Calculated properties

RPBE predicts that the (010) surface of YTi4N5 in Immm has an O adsorption energy (RPBE) of -0.90 eV. r2SCAN predicts that the (001) facet of tetragonal ordered Mg₀.₄Hg₀.₂Zn₀.₄Se in I4̄m2 (remark: may be polar) has a specific surface energy of 1.33 J/m². r2SCAN, harmonic gives rhombohedral VMo₂C₂ in R3̄m a lowest Γ-point optical phonon frequency (r2SCAN, negative if imaginary) of 108 cm-1, a highest optical phonon frequency at the Gamma point calculated with r2SCAN without LO/TO splitting of 694 cm-1, a r2SCAN minimum phonon frequency ω_min over cell-doubling modes (< 0 if imaginary) of 47 cm-1, a frequency of the leading phonon instability in r²SCAN (negative, 0 if no mode is unstable) of 0 cm-1, a maximum phonon frequency (r2SCAN) of 694 cm-1 and an avg. phonon freq. (DFT, r2SCAN) of 360 cm-1. HSE06 predicts that trigonal MgGe₄O₉ in P321 has a theoretical minimum direct energy gap of 4.31 eV and a theoretical Eg (with SOC) of 4.25 eV.